Relaxed structures from a DFT study of these cases:
- interstitial F in MoSi2 (I4/mmm)
- a neutral Mo vacancy in MoSi2 (I4/mmm)
- F trapped at a vacancy of Mo in MoSi2 (I4/mmm)
- a neutral Si vacancy in MoSi2 (I4/mmm)
- F trapped at a vacancy of Si in MoSi2 (I4/mmm)
- F migration by the interstitial mechanism in MoSi2 (I4/mmm)

They can include metastable forms, forms that only their symmetry keeps from distorting, and reference structures, such as a clean host or a free molecule. Many lattices were held, and may come from another functional. Learned potentials proposed many of the starting structures, and made any amorphous part.

A supercell (1 F, 64 Mo and 128 Si atoms), relaxed in r2SCAN:
193
Lattice="12.8122 0 -7.8202 0 -12.8122 -7.8202 -12.8122 0 -7.8202" pbc="T T T"
Mo 0.027 -12.784 -23.406
Si -3.231 -12.785 -20.802
Si 0.025 -12.786 -20.804
Si 3.211 -12.808 -20.832
Si 0.003 -9.6 -20.832
Mo -1.602 -11.198 -19.54
Mo 1.609 -11.202 -19.544
Si -6.417 -12.81 -18.26
Si -3.214 -12.802 -18.252
Si 0.009 -12.802 -18.253
Si 3.212 -12.81 -18.261
Si -3.206 -9.6 -18.26
Si 0.001 -9.6 -18.26
Si 3.206 -9.604 -18.262
Si -0.003 -6.405 -18.262
Si -8.01 -11.208 -16.929
Si -4.813 -11.203 -16.933
Si -1.602 -11.204 -16.934
Si 1.609 -11.203 -16.934
Si 4.804 -11.208 -16.929
Si 7.977 -11.181 -16.91
Si -4.809 -8.007 -16.929
Si -1.603 -8.001 -16.927
Si 1.603 -8.007 -16.93
Si 4.803 -8.007 -16.93
Si -1.603 -4.762 -16.926
Si 1.626 -4.829 -16.914
Mo -3.221 -12.795 -15.668
Mo 0.018 -12.794 -15.67
Mo -9.613 -12.811 -15.638
Mo -6.413 -12.811 -15.642
Mo 3.209 -12.811 -15.643
Mo 6.408 -12.811 -15.638
Mo 9.579 -12.783 -15.58
Mo -6.411 -9.605 -15.644
Mo -3.205 -9.603 -15.642
Mo 0 -9.603 -15.643
Mo 3.206 -9.605 -15.644
Mo 6.4 -9.604 -15.639
Mo 9.606 -9.612 -15.638
Mo -3.206 -6.403 -15.638
Mo 0 -6.403 -15.638
Mo 3.206 -6.41 -15.64
Mo 6.401 -6.41 -15.644
Mo -3.233 -3.232 -15.581
Mo 0.027 -3.231 -15.587
Mo 3.199 -3.205 -15.638
Si -8.008 -11.211 -14.354
Si -4.81 -11.206 -14.364
Si -1.602 -11.206 -14.37
Si 1.606 -11.206 -14.364
Si 4.803 -11.211 -14.354
Si -8.01 -8.008 -14.355
Si -4.805 -8.008 -14.354
Si -1.603 -8.009 -14.353
Si 1.6 -8.008 -14.354
Si 4.803 -8.007 -14.355
Si 8.007 -8.007 -14.354
Si 4.804 -4.804 -14.354
Si -11.193 -11.192 -14.333
Si 7.989 -11.193 -14.332
Si 11.21 -11.181 -14.328
Si -4.824 -4.822 -14.332
Si -1.603 -4.834 -14.328
Si 1.619 -4.823 -14.334
Si 1.63 -1.602 -14.329
Si -1.609 -1.601 -14.083
Si -6.406 -12.807 -13.026
Si 3.201 -12.807 -13.026
Si 6.396 -12.808 -13.011
Si -9.605 -9.603 -13.015
Si -6.42 -9.596 -13.027
Si -3.21 -9.61 -13.026
Si 0.004 -9.61 -13.026
Si 3.214 -9.597 -13.027
Si 6.399 -9.603 -13.015
Si 9.604 -9.6 -13.011
Si -9.599 -6.418 -13.027
Si -6.413 -6.412 -13.015
Si -3.208 -6.416 -13.012
Si 0.003 -6.415 -13.012
Si 3.208 -6.412 -13.015
Si 6.392 -6.419 -13.027
Si 9.603 -6.405 -13.026
Si -6.417 -3.207 -13.011
Si -3.231 -3.23 -12.982
Si 0.025 -3.229 -12.983
Si 3.211 -3.207 -13.012
Si 6.406 -3.209 -13.026
Mo -8.006 -11.208 -11.731
Mo -4.825 -11.192 -11.749
Mo -1.604 -11.23 -11.728
Mo 1.617 -11.194 -11.748
Mo 4.801 -11.208 -11.731
Mo 7.997 -11.202 -11.723
Mo -11.21 -8.005 -11.731
Mo -8.009 -8.007 -11.731
Mo -4.808 -8.01 -11.731
Mo -1.603 -8.023 -11.729
Mo 1.603 -8.011 -11.731
Mo 4.803 -8.008 -11.731
Mo 8.004 -8.005 -11.731
Mo 11.21 -7.993 -11.729
Mo -8.012 -4.807 -11.731
Mo -4.815 -4.814 -11.723
Mo -1.603 -4.817 -11.72
Mo 1.609 -4.813 -11.724
Mo 4.806 -4.807 -11.731
Mo 7.988 -4.823 -11.749
Mo -4.818 -1.602 -11.719
Mo -1.602 -1.602 -11.683
Mo 1.613 -1.602 -11.72
Mo 4.819 -1.602 -11.729
Si -3.34 -12.676 -10.464
Si 0.123 -12.689 -10.471
Si 9.475 -3.337 -10.466
Si -6.412 -9.604 -10.446
Si -3.202 -9.609 -10.442
Si -0.003 -9.61 -10.442
Si 3.206 -9.605 -10.446
Si 6.4 -9.605 -10.442
Si -9.607 -6.41 -10.446
Si -6.412 -6.411 -10.442
Si -3.206 -6.416 -10.44
Si 0.001 -6.416 -10.44
Si 3.206 -6.411 -10.442
Si 6.4 -6.411 -10.446
Si 9.61 -6.407 -10.442
Si -9.611 -3.201 -10.442
Si -6.417 -3.205 -10.44
Si -3.214 -3.213 -10.432
Si 0.01 -3.214 -10.433
Si 3.212 -3.205 -10.44
Si 6.406 -3.201 -10.442
Si 6.405 -0.002 -10.442
Si -1.604 -11.254 -9.105
Si 1.626 -11.185 -9.093
Si -4.809 -8.008 -9.109
Si -1.603 -8.014 -9.106
Si 1.603 -8.009 -9.109
Si 4.803 -8.008 -9.109
Si -8.01 -4.807 -9.109
Si -4.814 -4.812 -9.113
Si -1.603 -4.811 -9.114
Si 1.609 -4.813 -9.114
Si 4.804 -4.808 -9.109
Si 7.978 -4.833 -9.09
Si -11.252 -1.601 -9.106
Si -8.015 -1.602 -9.106
Si -4.812 -1.602 -9.113
Si -1.602 -1.602 -9.105
Si 1.607 -1.602 -9.114
Si 4.811 -1.602 -9.106
Si 8.052 -1.602 -9.105
Si 11.218 -1.603 -8.472
Mo 0.018 -3.222 -7.85
Mo 0 -9.613 -7.818
Mo 3.206 -9.605 -7.819
Mo -3.206 -6.413 -7.822
Mo 0 -6.413 -7.823
Mo 3.206 -6.41 -7.824
Mo 6.401 -6.411 -7.819
Mo -6.413 -3.204 -7.822
Mo -3.222 -3.221 -7.848
Mo 3.209 -3.205 -7.823
Mo 6.408 -3.205 -7.818
Si -1.602 -4.81 -6.55
Si -1.601 -1.602 -6.62
Si 1.607 -1.602 -6.551
Si -1.603 -8.007 -6.533
Si 1.6 -8.007 -6.534
Si -4.81 -4.809 -6.544
Si 1.606 -4.81 -6.544
Si 4.803 -4.804 -6.534
Si -8.008 -1.602 -6.533
Si -4.81 -1.602 -6.549
Si 4.803 -1.602 -6.533
Si 7.977 -1.602 -6.507
Si -0.006 -3.196 -5.251
Si -0.006 -0.008 -5.25
Si 0.004 -6.405 -5.206
Si -3.195 -3.196 -5.246
Si 3.201 -3.208 -5.205
Si -3.195 -0.008 -5.245
Mo -1.591 -1.604 -4.199
Mo -1.604 -4.786 -3.907
Mo 1.616 -4.821 -3.928
Mo -4.784 -1.601 -3.907
Mo 1.585 -1.601 -3.907
Mo 4.79 -1.602 -3.908
Si 0.12 -3.323 -2.652
Si 3.202 -0.002 -2.622
F -1.655 -1.59 -2.223

A supercell (1 F, 64 Mo and 128 Si atoms), relaxed in r2SCAN:
193
Lattice="12.8122 0 -7.8202 0 -12.8122 -7.8202 -12.8122 0 -7.8202" pbc="T T T"
Si -3.208 -12.809 -20.834
Si 0 -12.807 -20.836
Si 3.209 -12.809 -20.834
Si 0.001 -9.611 -20.844
Mo -1.603 -11.213 -19.551
Mo 1.604 -11.213 -19.551
Mo -1.61 -8.031 -19.555
Mo 1.611 -8.031 -19.555
Si -6.403 -12.807 -18.261
Si 6.404 -12.807 -18.261
Si -3.209 -9.618 -18.265
Si 0 -9.628 -18.266
Si 3.21 -9.618 -18.265
Si 0.001 -6.639 -18.234
Si -8.001 -11.204 -16.927
Si -4.806 -11.21 -16.929
Si -1.605 -11.215 -16.93
Si 1.606 -11.214 -16.93
Si 4.807 -11.21 -16.929
Si 8.002 -11.204 -16.927
Si -4.814 -8.013 -16.927
Si -1.64 -8.036 -16.918
Si 1.641 -8.036 -16.918
Si 4.815 -8.013 -16.927
Si -1.72 -4.838 -16.866
Si 1.721 -4.838 -16.866
Mo 0.001 -6.401 -15.681
Mo -9.593 -12.796 -15.628
Mo -6.403 -12.808 -15.639
Mo -3.204 -12.808 -15.642
Mo 0.001 -12.808 -15.644
Mo 3.205 -12.808 -15.642
Mo 6.404 -12.808 -15.639
Mo 9.594 -12.796 -15.628
Mo -6.405 -9.611 -15.641
Mo -3.207 -9.612 -15.638
Mo 0 -9.611 -15.641
Mo 3.208 -9.612 -15.638
Mo 6.406 -9.611 -15.641
Mo -6.405 -6.411 -15.639
Mo -3.217 -6.417 -15.624
Mo 3.219 -6.417 -15.624
Mo 6.406 -6.411 -15.639
Mo 0 -3.172 -15.631
Si -11.212 -11.207 -14.35
Si -4.808 -11.208 -14.352
Si -1.602 -11.209 -14.355
Si 1.603 -11.209 -14.355
Si 4.809 -11.208 -14.352
Si 11.213 -11.207 -14.35
Si -8.002 -8.01 -14.355
Si -1.599 -8.009 -14.351
Si 1.601 -8.009 -14.351
Si 8.003 -8.01 -14.355
Si -7.996 -11.202 -14.347
Si 7.997 -11.202 -14.347
Si -4.815 -8.015 -14.345
Si 4.816 -8.015 -14.345
Si -4.821 -4.809 -14.34
Si -1.597 -4.797 -14.344
Si 1.598 -4.797 -14.344
Si 4.822 -4.809 -14.34
Si -1.6 -1.595 -14.332
Si 1.601 -1.595 -14.332
Si -6.405 -12.809 -13.016
Si -3.221 -12.792 -13.028
Si 0.001 -12.805 -13.033
Si 3.222 -12.792 -13.028
Si 6.406 -12.809 -13.016
Si -9.6 -9.618 -13.023
Si -6.404 -9.61 -13.017
Si -3.205 -9.604 -13.019
Si 0 -9.608 -13.02
Si 3.206 -9.604 -13.019
Si 6.405 -9.61 -13.017
Si 9.601 -9.618 -13.023
Si -9.596 -6.426 -13.04
Si -6.407 -6.411 -13.016
Si -3.206 -6.407 -13.015
Si 0.001 -6.407 -13.025
Si 3.207 -6.407 -13.015
Si 6.408 -6.411 -13.016
Si 9.597 -6.426 -13.04
Si -6.407 -3.201 -13.013
Si -3.21 -3.201 -13.01
Si 0 -3.2 -13.011
Si 3.211 -3.201 -13.01
Si 6.408 -3.201 -13.013
Mo -11.051 -4.822 -11.783
Mo 11.052 -4.822 -11.783
Mo -8.004 -11.21 -11.729
Mo -4.806 -11.205 -11.73
Mo -1.604 -11.21 -11.73
Mo 1.605 -11.21 -11.731
Mo 4.807 -11.205 -11.73
Mo 8.005 -11.21 -11.729
Mo -8.002 -8.014 -11.732
Mo -4.805 -8.009 -11.728
Mo -1.6 -8.007 -11.735
Mo 1.601 -8.007 -11.735
Mo 4.806 -8.009 -11.729
Mo 8.002 -8.014 -11.732
Mo -7.991 -4.804 -11.724
Mo -4.803 -4.805 -11.728
Mo -1.601 -4.806 -11.734
Mo 1.602 -4.806 -11.734
Mo 4.804 -4.805 -11.728
Mo 7.992 -4.804 -11.724
Mo -4.808 -1.598 -11.727
Mo -1.602 -1.599 -11.729
Mo 1.603 -1.599 -11.729
Mo 4.808 -1.598 -11.727
Si -3.222 -12.793 -10.448
Si 3.223 -12.793 -10.448
Si 0.001 -12.748 -10.444
Si -6.405 -9.609 -10.441
Si -3.203 -9.604 -10.443
Si 0.001 -9.602 -10.442
Si 3.204 -9.604 -10.443
Si 6.406 -9.609 -10.44
Si -9.575 -6.423 -10.445
Si -6.403 -6.406 -10.441
Si -3.203 -6.406 -10.444
Si 0 -6.406 -10.441
Si 3.204 -6.406 -10.444
Si 6.404 -6.406 -10.441
Si 9.576 -6.423 -10.445
Si -9.601 -3.2 -10.434
Si -6.402 -3.202 -10.44
Si -3.203 -3.203 -10.442
Si 0.001 -3.203 -10.446
Si 3.204 -3.203 -10.442
Si 6.403 -3.202 -10.44
Si 9.602 -3.2 -10.434
Si -3.204 0 -10.442
Si 0 0 -10.443
Si 3.205 0 -10.442
Si -1.61 -11.198 -9.103
Si 1.611 -11.198 -9.103
Si -4.803 -8.009 -9.11
Si -1.6 -8.001 -9.108
Si 1.601 -8.001 -9.108
Si 4.804 -8.009 -9.11
Si -7.994 -4.802 -9.104
Si -4.804 -4.805 -9.11
Si -1.606 -4.807 -9.11
Si 1.607 -4.808 -9.11
Si 4.805 -4.805 -9.11
Si 7.995 -4.802 -9.104
Si -7.987 -1.596 -9.105
Si -4.804 -1.599 -9.109
Si -1.602 -1.605 -9.113
Si 1.603 -1.605 -9.113
Si 4.805 -1.599 -9.109
Si 7.989 -1.596 -9.105
Si -11.075 -1.556 -9.047
Si 11.076 -1.557 -9.047
Mo 0 -12.808 -7.823
Mo -3.205 -9.609 -7.82
Mo 0 -9.607 -7.822
Mo 3.206 -9.609 -7.82
Mo -3.211 -6.413 -7.829
Mo 0.001 -6.404 -7.825
Mo 3.212 -6.413 -7.829
Mo -9.582 -3.19 -7.796
Mo -6.403 -3.201 -7.818
Mo -3.21 -3.199 -7.828
Mo 0 -3.2 -7.831
Mo 3.211 -3.199 -7.828
Mo 6.404 -3.201 -7.818
Mo 9.583 -3.19 -7.796
Si -1.601 -8.005 -6.533
Si 1.601 -8.005 -6.534
Si -4.814 -4.807 -6.54
Si -1.619 -4.812 -6.533
Si 1.62 -4.812 -6.533
Si 4.815 -4.807 -6.54
Si -7.992 -1.595 -6.52
Si -4.808 -1.598 -6.534
Si -1.615 -1.595 -6.55
Si 1.616 -1.595 -6.549
Si 4.809 -1.598 -6.534
Si 7.993 -1.595 -6.52
Si 0.001 -3.175 -5.287
Si 0 -6.352 -5.169
Si -3.235 -3.205 -5.217
Si 3.236 -3.205 -5.217
Mo -4.805 -1.593 -3.91
Mo -1.626 -1.588 -3.925
Mo 1.627 -1.588 -3.926
Mo 4.806 -1.593 -3.91
F 0 -4.218 -2.971
Si 0.001 -2.608 -2.406

A supercell (1 F, 63 Mo and 128 Si atoms), relaxed in r2SCAN:
192
Lattice="12.8122 0 -7.8202 0 -12.8122 -7.8202 -12.8122 0 -7.8202" pbc="T T T"
Si 0 -9.606 -20.846
Mo -1.598 -11.215 -19.561
Mo 1.597 -11.215 -19.562
Mo -4.806 -11.211 -19.546
Mo 4.805 -11.211 -19.546
Mo -1.602 -8.007 -19.546
Mo 1.601 -8.007 -19.546
Si -3.203 -9.61 -18.265
Si 0 -9.606 -18.265
Si 3.202 -9.61 -18.265
Si 0 -6.405 -18.263
Si -7.998 -11.202 -16.93
Si -4.806 -11.21 -16.927
Si -1.604 -11.209 -16.936
Si 1.604 -11.209 -16.936
Si 4.805 -11.21 -16.927
Si 7.997 -11.202 -16.93
Si -4.805 -8.008 -16.927
Si -1.603 -8.007 -16.927
Si 1.602 -8.007 -16.927
Si 4.804 -8.008 -16.926
Si -1.611 -4.815 -16.93
Si 1.611 -4.815 -16.93
Mo -9.584 -9.584 -15.631
Mo -6.401 -9.608 -15.637
Mo -3.201 -9.612 -15.639
Mo 0 -9.609 -15.642
Mo 3.2 -9.612 -15.639
Mo 6.4 -9.608 -15.637
Mo 9.583 -9.584 -15.631
Mo -6.407 -6.407 -15.638
Mo -3.205 -6.412 -15.637
Mo 0 -6.393 -15.64
Mo 3.204 -6.412 -15.638
Mo 6.406 -6.407 -15.638
Mo -3.229 -3.229 -15.631
Mo 0 -3.213 -15.64
Mo 3.228 -3.229 -15.631
Si -11.274 -11.274 -14.412
Si 11.274 -11.274 -14.412
Si -4.809 -11.209 -14.353
Si -1.61 -11.203 -14.361
Si 1.61 -11.203 -14.361
Si 4.808 -11.209 -14.353
Si -4.807 -8.007 -14.352
Si -1.604 -8.005 -14.353
Si 1.603 -8.005 -14.353
Si 4.806 -8.007 -14.352
Si -1.538 -1.539 -14.412
Si 1.538 -1.539 -14.412
Si -8.006 -11.2 -14.343
Si 8.006 -11.2 -14.343
Si -7.997 -7.997 -14.344
Si 7.996 -7.997 -14.344
Si -4.817 -4.817 -14.344
Si -1.613 -4.807 -14.343
Si 1.612 -4.807 -14.343
Si 4.816 -4.817 -14.344
Si -9.624 -9.624 -13.024
Si -6.406 -9.61 -13.015
Si -3.211 -9.602 -13.021
Si 0 -9.598 -13.017
Si 3.21 -9.602 -13.021
Si 6.405 -9.61 -13.015
Si 9.623 -9.624 -13.024
Si -9.61 -6.406 -13.015
Si -6.407 -6.407 -13.015
Si -3.203 -6.407 -13.015
Si 0 -6.403 -13.016
Si 3.202 -6.407 -13.015
Si 6.406 -6.407 -13.015
Si 9.609 -6.406 -13.015
Si -6.407 -3.203 -13.015
Si -3.189 -3.189 -13.024
Si 0 -3.207 -13.026
Si 3.188 -3.189 -13.024
Si 6.406 -3.203 -13.015
Si -3.207 0 -13.026
Si -0.001 0 -13.016
Si 3.206 0 -13.026
Mo -4.803 -11.21 -11.73
Mo -1.603 -11.21 -11.723
Mo 1.602 -11.21 -11.724
Mo 4.802 -11.21 -11.73
Mo -8.009 -8.009 -11.729
Mo -4.808 -8.005 -11.729
Mo -1.603 -8.01 -11.73
Mo 1.603 -8.01 -11.73
Mo 4.807 -8.005 -11.729
Mo 8.008 -8.009 -11.729
Mo -8.005 -4.808 -11.729
Mo -4.804 -4.804 -11.729
Mo -1.602 -4.806 -11.726
Mo 1.601 -4.806 -11.726
Mo 4.803 -4.804 -11.729
Mo 8.004 -4.808 -11.729
Mo -4.806 -1.602 -11.726
Mo -1.598 -1.598 -11.741
Mo 1.597 -1.598 -11.741
Mo 4.805 -1.602 -11.726
Si 0 0 -10.456
Si -6.413 -9.607 -10.441
Si -3.228 -9.585 -10.449
Si 0 -9.633 -10.42
Si 3.227 -9.586 -10.449
Si 6.412 -9.607 -10.441
Si -9.606 -6.413 -10.441
Si -6.407 -6.407 -10.441
Si -3.207 -6.4 -10.441
Si 0 -6.408 -10.443
Si 3.206 -6.4 -10.441
Si 6.406 -6.407 -10.441
Si 9.606 -6.413 -10.441
Si -9.585 -3.228 -10.449
Si -6.4 -3.207 -10.441
Si -3.203 -3.203 -10.445
Si 0 -3.207 -10.445
Si 3.202 -3.203 -10.445
Si 6.399 -3.207 -10.441
Si 9.584 -3.228 -10.449
Si -6.408 0 -10.443
Si -3.207 0 -10.445
Si 3.206 0 -10.445
Si 6.408 0 -10.443
Si -1.72 -11.093 -9.087
Si 1.719 -11.094 -9.087
Si -4.811 -8.002 -9.103
Si -1.611 -7.998 -9.11
Si 1.61 -7.998 -9.11
Si 4.81 -8.002 -9.103
Si -8.002 -4.811 -9.103
Si -4.805 -4.805 -9.106
Si -1.603 -4.806 -9.107
Si 1.602 -4.806 -9.107
Si 4.804 -4.805 -9.106
Si 8.001 -4.811 -9.102
Si -11.093 -1.72 -9.086
Si 11.092 -1.72 -9.087
Si -7.998 -1.611 -9.11
Si -4.806 -1.603 -9.107
Si -1.605 -1.604 -9.115
Si 1.604 -1.604 -9.115
Si 4.805 -1.603 -9.107
Si 7.997 -1.611 -9.11
Mo 0 -9.6 -7.82
Mo -3.205 -6.401 -7.817
Mo 0 -6.42 -7.82
Mo 3.204 -6.401 -7.817
Mo -6.401 -3.205 -7.817
Mo -3.201 -3.201 -7.819
Mo 0 -3.204 -7.822
Mo 3.201 -3.201 -7.819
Mo 6.4 -3.205 -7.817
Mo -9.6 0 -7.82
Mo -6.42 0 -7.819
Mo -3.204 0 -7.822
Mo 0 0 -7.832
Mo 3.204 0 -7.822
Mo 6.42 0 -7.82
Mo 9.6 0 -7.82
Si -1.613 -8.006 -6.523
Si 1.612 -8.006 -6.523
Si -4.807 -4.806 -6.531
Si -1.604 -4.809 -6.533
Si 1.603 -4.809 -6.533
Si 4.806 -4.807 -6.531
Si -8.006 -1.613 -6.523
Si -4.809 -1.604 -6.533
Si -1.61 -1.61 -6.54
Si 1.61 -1.61 -6.54
Si 4.808 -1.604 -6.532
Si 8.005 -1.613 -6.523
Si 0 0 -5.288
Si 0 -6.41 -5.195
Si -3.211 -3.211 -5.201
Si 0 -3.215 -5.197
Si 3.21 -3.211 -5.201
Si -6.41 0 -5.195
Si -3.215 0 -5.197
Si 3.214 0 -5.197
Si 6.409 0 -5.195
Mo -1.604 -4.803 -3.909
Mo 1.603 -4.803 -3.909
Mo -4.803 -1.603 -3.909
Mo -1.603 -1.603 -3.903
Mo 1.602 -1.603 -3.903
Mo 4.802 -1.603 -3.91
Si -0.001 -0.001 -2.877
Si 0 -3.18 -2.599
Si -3.18 0 -2.599
Si 3.179 0 -2.599
F 0 0 -1.192

A supercell (1 F, 64 Mo and 127 Si atoms), relaxed in r2SCAN:
192
Lattice="12.8122 0 -7.8202 0 -12.8122 -7.8202 -12.8122 0 -7.8202" pbc="T T T"
Si 0.002 -9.612 -20.838
Mo -1.6 -11.211 -19.552
Mo -4.793 -11.212 -19.549
Mo 1.6 -11.209 -19.545
Mo 4.806 -11.209 -19.545
Si -3.205 -9.612 -18.259
Si 0.001 -9.611 -18.259
Si 3.203 -9.613 -18.258
Si 0.002 -6.405 -18.259
Si -7.951 -11.153 -16.932
Si -4.811 -11.219 -16.937
Si -1.601 -11.212 -16.929
Si 1.6 -11.21 -16.923
Si 4.805 -11.21 -16.923
Si 8.006 -11.212 -16.929
Si -4.804 -8.006 -16.927
Si -1.601 -8.009 -16.929
Si 1.602 -8.009 -16.929
Si 4.803 -8.009 -16.929
Si -1.604 -4.806 -16.927
Si 1.609 -4.798 -16.937
Mo -6.4 -9.603 -15.634
Mo -3.204 -9.608 -15.639
Mo -0.006 -9.604 -15.644
Mo 3.202 -9.603 -15.65
Mo 6.411 -9.604 -15.644
Mo -6.406 -6.407 -15.639
Mo -3.204 -6.406 -15.64
Mo -0.002 -6.405 -15.639
Mo 3.202 -6.4 -15.643
Mo -3.203 -3.204 -15.639
Mo -0.007 -3.21 -15.634
Si -11.193 -11.229 -14.352
Si -8.026 -11.229 -14.352
Si -4.805 -11.208 -14.351
Si -1.6 -11.211 -14.351
Si 8.005 -11.211 -14.351
Si 11.21 -11.208 -14.351
Si -8.006 -8.007 -14.351
Si 1.602 -8.01 -14.351
Si 4.803 -8.01 -14.351
Si 1.598 -4.805 -14.351
Si 4.806 -4.805 -14.351
Si -1.603 -1.604 -14.351
Si 1.619 -1.584 -14.351
Si 1.61 -11.219 -14.339
Si 4.795 -11.219 -14.339
Si -4.8 -8.003 -14.347
Si -1.6 -8.01 -14.349
Si 8.005 -8.01 -14.349
Si -4.808 -4.802 -14.349
Si -1.607 -4.81 -14.347
Si -9.61 -9.61 -13.019
Si -6.41 -9.612 -13.018
Si -3.201 -9.613 -13.018
Si 0.017 -9.626 -13.022
Si 3.202 -9.619 -13.019
Si 6.388 -9.626 -13.023
Si 9.606 -9.613 -13.018
Si -9.61 -6.404 -13.02
Si -6.41 -6.403 -13.019
Si -3.204 -6.406 -13.019
Si 0.003 -6.409 -13.018
Si 3.202 -6.409 -13.02
Si 6.402 -6.409 -13.018
Si 9.609 -6.406 -13.019
Si -6.425 -3.185 -13.022
Si -3.206 -3.2 -13.018
Si 0.002 -3.2 -13.018
Si 3.202 -3.203 -13.019
Si 6.403 -3.2 -13.017
Si -3.206 0 -13.02
Si 0 0 -13.019
Si 3.203 0 -13.022
Mo 1.546 -11.156 -11.765
Mo 4.858 -11.156 -11.765
Mo -7.954 -1.655 -11.764
Mo -4.807 -11.211 -11.732
Mo -1.614 -11.212 -11.729
Mo -11.211 -8.01 -11.732
Mo -8.009 -8.01 -11.732
Mo -4.805 -8.007 -11.728
Mo -1.606 -8.004 -11.73
Mo 1.603 -7.996 -11.729
Mo 4.802 -7.996 -11.729
Mo 8.01 -8.004 -11.73
Mo 11.21 -8.007 -11.728
Mo -11.21 -4.817 -11.729
Mo -8.01 -4.817 -11.729
Mo -4.802 -4.808 -11.73
Mo -1.603 -4.805 -11.728
Mo 1.601 -4.802 -11.732
Mo 4.804 -4.802 -11.732
Mo 8.008 -4.805 -11.728
Mo 11.207 -4.808 -11.73
Mo -4.793 -1.6 -11.729
Mo -1.6 -1.601 -11.732
Mo 1.6 -1.603 -11.725
Mo 4.806 -1.603 -11.725
Si 3.202 -9.682 -10.45
Si -6.479 0 -10.45
Si -6.408 -9.611 -10.439
Si -3.202 -9.612 -10.439
Si -0.017 -9.592 -10.448
Si 6.422 -9.592 -10.448
Si -9.61 -6.4 -10.443
Si -6.41 -6.405 -10.439
Si -3.204 -6.406 -10.439
Si 0.002 -6.408 -10.439
Si 3.202 -6.412 -10.443
Si 6.403 -6.408 -10.439
Si 9.609 -6.406 -10.439
Si -6.39 -3.22 -10.448
Si -3.205 -3.2 -10.439
Si 0.001 -3.201 -10.439
Si 3.202 -3.199 -10.437
Si 6.404 -3.202 -10.439
Si 9.61 -3.2 -10.439
Si -9.61 -3.131 -10.45
Si -3.209 0 -10.443
Si 0.003 0 -10.437
Si 3.203 0 -10.435
Si 6.402 0 -10.437
Si -1.596 -11.219 -9.117
Si 1.543 -11.153 -9.112
Si -4.807 -8.009 -9.109
Si -1.604 -8.006 -9.106
Si 1.609 -8.014 -9.117
Si 4.796 -8.014 -9.117
Si -8.016 -4.798 -9.117
Si -4.803 -4.806 -9.106
Si -1.6 -4.803 -9.109
Si 1.602 -4.804 -9.109
Si 4.803 -4.804 -9.109
Si 8.005 -4.803 -9.109
Si -11.27 -1.66 -9.111
Si -7.949 -1.661 -9.111
Si -4.811 -1.594 -9.117
Si -1.601 -1.6 -9.109
Si 1.6 -1.602 -9.103
Si 4.805 -1.602 -9.103
Si 8.006 -1.6 -9.109
Si 11.216 -1.593 -9.117
Mo -3.203 -9.608 -7.819
Mo -0.007 -9.603 -7.814
Mo 3.203 -9.612 -7.823
Mo -6.405 -6.405 -7.819
Mo -3.204 -6.406 -7.819
Mo -0.002 -6.407 -7.819
Mo 3.203 -6.413 -7.823
Mo -9.61 -3.2 -7.823
Mo -6.4 -3.21 -7.814
Mo -3.204 -3.204 -7.818
Mo -0.006 -3.208 -7.824
Mo 3.202 -3.209 -7.829
Mo 6.411 -3.208 -7.824
Mo -9.61 0 -7.791
Mo -6.41 0 -7.823
Mo -3.21 0 -7.823
Mo -0.006 0 -7.829
Mo 3.203 0 -7.807
Mo 6.412 0 -7.829
Mo 9.615 0 -7.823
Si -1.607 -8.002 -6.527
Si 1.599 -8.007 -6.531
Si -4.8 -4.81 -6.527
Si -1.6 -4.802 -6.529
Si 1.602 -4.802 -6.53
Si 4.803 -4.802 -6.53
Si -8.026 -1.584 -6.531
Si -4.805 -1.604 -6.53
Si -1.599 -1.601 -6.53
Si 1.61 -1.592 -6.519
Si 4.795 -1.593 -6.519
Si 8.004 -1.601 -6.53
Si 0.003 -6.404 -5.198
Si -3.201 -3.2 -5.198
Si 0.017 -3.185 -5.202
Si 3.202 -3.192 -5.198
Si -6.407 0 -5.199
Si -3.201 0 -5.2
Si 0.01 0 -5.199
Si 6.395 0 -5.199
Si 3.203 0.001 -5.108
Mo 1.547 -1.655 -3.944
Mo -4.807 -1.601 -3.912
Mo -1.614 -1.6 -3.909
Si -0.017 -3.22 -2.627
Si -3.198 0 -2.623
Si 0.072 0 -2.63
F 3.204 -0.006 -2.114
Mo 0.003 0 -0.003
